DFT results

| formula | space group | case | functional | remark | result |
|---|---|---|---|---|---|
| thermal atomic layer deposition of Mo$_3$Si from MoF$_5$, followed by Si$_2$Cl$_6$ and then H$_2$, on the Si-terminated Mo$_3$Si(110) surface | - | doses: 10 Pa for 2 s then 100 Pa for 10 s then 100 Pa for 10 s, with 5 s purges | a mean-field microkinetic model on rev-vdW-DF2 (worse than guessing on published processes) | this model missed its lab check; growth from the precursor alone may be false; saturation is unsure, as dense layers rebuild the surface; self-limited growth, off the film's composition | net Mo growth per cycle at 300 °C 0.20 atoms/nm²; net Si growth per cycle at 300 °C 0.00 atoms/nm²; net Mo growth per cycle at 400 °C 1.7 atoms/nm²; net Si growth per cycle at 400 °C 0.00 atoms/nm² |
| gaseous GaMeCl2 | - | name: dichloro(methyl)gallium | ωB97M-V without VV10//ωB97X-D3(BJ) | not checked against measurements | mean static electronic polarisability 10.2 Å³ |
| atomic F adsorbed on Mo(110), with half a layer of O in threefold hollows (2×1) | - | coverage 0.89 per nm² | RPBE | - | shortest F_ads–Mo_surf bond distance 2.10 Å |
| TiSi | Pnma | (011) surface, outer planes as cut: Si2/Si2/Ti2/Ti2 at depths of 0.0/0.6/1.4/2.1 Å, axes: 6.5 × 3.6 × 5.0 Å | RPBE//rev-vdW-DF2 | not checked against measurements | workfunction 4.9 eV |
| TiAl3 | I4/mmm | interstitial N, under 1 bar each of NH3 and H2, if no compound forms | r2SCAN | not checked against measurements; beyond the dilute limit, so only a formal value | log10 of the equilibrium concentration of dissolved N in atoms per host atom at 100 °C 4.3; log10 of the equilibrium concentration of dissolved N in atoms per host atom at 400 °C 2.9; log10 of the equilibrium concentration of dissolved N in atoms per host atom at 800 °C 2.5 |
| RhAl | Pm-3m | isolated 0.63 nm thick (110) slab, 3 atomic layers, 300 K, current along [001], by projection on atomic spheres | r2SCAN | - | G$_{layer}$/G$_{total}$ (ballistic, layer 1 from the top, Al/Rh) 37.4 %; G$_{layer}$/G$_{total}$ (ballistic, layer 2 from the top, Al/Rh) 25.2 % |
| W (110), bare | - | reaction [C4H10N]* + MoCl5 → Cl* + [C4H10N]MoCl4 at a full inhibitor layer of butylamine (bound by BuNH2 → C4H10N* + ½ H2; 6.1 per nm²), 1.48 nm² cell, gas at 10 Pa | transition-state theory on rev-vdW-DF2//r2SCAN+rVV10 | not checked against measurements; each molecule is taken to wait as the bound ion; from a constrained structure, not a true saddle; other bonds change too; the adsorbed precursor is ionized, so this holds only at about one per cell; the top may be a constrained point on the way into the layer; with estimated vibrations | log10 of the net rate per site in s⁻¹ at 250 °C, for this reaction in the absence of competing ones -8.9; log10 of the net rate per site in s⁻¹ at 400 °C, for this reaction in the absence of competing ones -7.1; log10 of the net rate per site in s⁻¹ at 550 °C, for this reaction in the absence of competing ones -6.0 |
| Ga dangling bond (backed by three N) with Si in place of the Ga near the interface of Al2SiO5 on GaN(0001) | - | 0.8 Å into the GaN from interface 1, the Ga face, (0001), of GaN against Al2SiO5 | HSE06 | one site in one model | M$_{tot}$ (spin) for charge state +1 1 μB; nearest-neighbor distance of the Si atom, to N, charge state +1 1.782 Å; intrinsic atomic orbital (IAO) partial charge of Si in charge state +1 1.11 e; Hirshfeld spin on the main spin-bearing atom, Si, q = +1 0.55 μB |
| amorphous InGaZnO$_4$ cooled from the melt at 3 K/ps | - | In atom (bonded to 5 O; 3.72 Å from the defect) at interstitial H (charge -1; as H on metal; nearest metals Zn at 1.6 Å, Zn at 1.8 Å, Ga at 2.8 Å, Ga at 3.0 Å and In at 3.1 Å) | LAK on r2SCAN geometries | such values missed their lab check, which had only other elements; a learned potential made the glass; usually not the lowest form at this charge | ¹¹⁵In quadrupole coupling C_Q (eQV_zz/h) 413 MHz |
| bond cleavage in H$_2$* to give 2 H* at the tetragonal WSi$_2$(112) surface terminated by Si atoms | - | - | r2SCAN+rVV10//rev-vdW-DF2 | not checked against measurements | reaction energy E$_{rxn}$, non-interacting separate adsorbates -1.31 eV |
| gas-phase dissociation CH2NHMe⁺ → NHMe + CH2⁺ | - | parent molecule: methylaminomethyl radical | ωB97M-V//ωB97X-D3(BJ) | not checked against measurements | 0 K dissociation energy 8.74 eV |
| an adatom of Cl on free-standing monolayer 1T-PtSe2 | - | - | r2SCAN+rVV10 | - | preferred charge state when the Fermi level lies at the middle of the band gap 0.00 e |